m-HfO2, Sc-Ta pair (Sc_Hf–Ta_Hf), charge +1, spin 1/2, about C1 symmetry, nucleus: O with 2 Hf at 2.03 to 2.11 Å and 1 Sc at 2.05 Å, 2.77 Å from the atom with the most spin by r²SCAN on HSE06 geometries (remark: in a test radical the isotropic part was over 25% off the all-electron value) -> Fermi contact hyperfine coupling a_iso of ¹⁷O -10.1 MHz, anisotropic ¹⁷O hyperfine coupling constant b (A∥ = a + 2b) -9.59 MHz
SiH3CH3* → CH3* + SiH3* on I-precovered, Si-terminated TaSi2(10-12) (6.5 I/nm²), lateral cell area: 1.53 nm² by r²SCAN+rVV10//rev-vdW-DF2 (remark: the same calculation in rev-vdW-DF2 missed its lab check on clean surfaces' barriers; the barrier may be far too high, as the path may not begin at the reactant's lowest pose; the surface itself rearranges; the search may have missed a lower arrangement of the layer; only an estimate, as no saddle converged; the clean surface's value is doubtful) -> E_TS(covered) − E_TS(clean), both relative to the gas phase 1.32 eV
elementary step SiH3CH3* → SiH2CH3* + H* on RuSi(110) (CsCl structure, Ru/Si termination) precovered with 13.4 O nm⁻², lateral cell area: 0.97 nm² by optB88-vdW//rev-vdW-DF2 (remark: the same calculation in rev-vdW-DF2 missed its lab check on clean surfaces' barriers; the layer has a lower arrangement that the search missed; the surface itself rearranges; counts from the reactant's rearranged layer; the top may be too high, as its layer is in a higher form than the reactant's; may include a further rebuilding of the surface; the barrier may be too low, as DFT didn't follow the whole path) -> transition-state energy referenced to the vapor-phase reactant 1.02 eV
amorphous indium gallium oxide with an atomic In:Ga ratio of 1:1, O atom (bonded to 2 In and 1 Ga; 3.50 Å from the defect) at interstitial H (charge -1; as a hydroxyl; nearest metals Ga at 2.3 Å, In at 2.6 Å, In at 2.7 Å, Ga at 2.7 Å and Ga at 2.7 Å) by r2SCAN (remark: not checked against measurements; a learned potential made the glass; metals trap two of the electrons, and in HSE06 such forms are almost never as stable as charge +1; includes a lasting rearrangement of the glass; without the cell's charged background, about 0.2 eV higher per unit of positive charge; with the core hole its sign may differ) -> initial-state O 1s core-level binding energy shift relative to the O average in the defect-free film -0.51 eV, initial-state chemical shift of the O 1s XPS binding energy from the same atom's defect-free value -0.24 eV
periodic bulk crystal of LaCl3 (P63/m), etch reaction LaCl3(s) + 2 NMe3(g) → LaCl3(NMe3)2(g) by r²SCAN+rVV10 -> total reaction energy per atom removed 0.81 eV
I-covered InP(110) at a coverage of 8.2 I atoms/nm², starting from the clean surface, reaction HI(g) → I(surface) + 1/2 H2(g), A = 1.47 nm² per surface cell by rev-vdW-DF2//r²SCAN+rVV10 (remark: r2SCAN+rVV10 missed its lab check on metals; a rebuilt layer, which a real surface needn't reach) -> average reaction energy from zero to this coverage -1.09 eV
Ru (#225), biaxial tension, ε_xx = ε_yy, σ_zz = 0, z ⊥ (100) by PBEsol (remark: past the first instability in r2SCAN) -> true stress averaged over the two in-plane directions at ε_biax = 13% 33.2 GPa, true stress averaged over the two in-plane directions at ε_biax = 14% -10.1 GPa
CH2C(O)CHCO + O → CHC(O)CHCO + OH reaction with all species adsorbed on Rh(100) by RPBE//rev-vdW-DF2 -> ΔE‡ from the separately adsorbed reactants 1.31 eV
hydroxylated monoclinic ZrO2(-111), with 4.5 bridging OH per nm², surface O atom (bonded to Zr, and to Ta of the adsorbate; accepting an H bond from O; 0.3 Å above the adsorbate-free surface's top heavy atom) beside the adsorbed product of the step O-H* + Ta(NtBu)(NEt2)3 → O-Ta(NtBu)(NEt2)2* + HNEt2, coverage 0.75 per nm² by PBEsol ΔSCF on r²SCAN+rVV10 geometries (remark: its lab check passed, but had no case like this; the product may have lower forms) -> O 1s BE (vs. E_vac of the adsorbate-free surface, one-point calibration to experiment) 534.61 eV, O 1s relative binding energy (substrate line set to zero) -0.22 eV
an extra Rh atom in amorphous TiSi2O6, charge 0, mean over cells by r2SCAN (remark: not checked against measurements; a learned potential made the glass) -> E_m for migration 10 Å away from the lowest-energy site 1.06 eV
β-Si3N4, C-vacancy pair (C_Si–Va_N), N site with Si coordination number 3 and average bond distance 1.73 Å, supercell moment 1 μB for charge +2, 0 μB for charge +1 by DD-r²SCAN (remark: one charge is never the lowest (negative U)) -> mass-weighted atomic displacement between the relaxed +2 and +1 charge states 2.85 amu^½ Å, largest atom displacement on changing charge state, +2/+1 0.35 Å
gaseous MnCp(CO)(N2), name: carbonyl(cyclopentadienyl)(dinitrogen)manganese by PBE0-D3(BJ)//ωB97X-D3(BJ) (remark: not checked against measurements; a ground state's spin is unsure) -> vertical IP 6.71 eV, ionization energy (adiabatic) 6.29 eV, vertical electron affinity 0.59 eV, EA_ad 0.91 eV